Calculated properties

Si-site vacancy in the interface region of SiO$_{2}$ on a 4H-SiC(11-20) substrate, 4-fold C-coordinated site in 4H-SiC, 5.3 Å away from interface 1 by HISS (remark: one site in one model; the same calculation in HSE06 missed its lab check) => E(-1/-2) − E$_{V}$ in terms of the 4H-SiC valence band edge 2.84 eV, E(-2/-3) − E$_{V}$ in terms of the 4H-SiC valence band edge 3.18 eV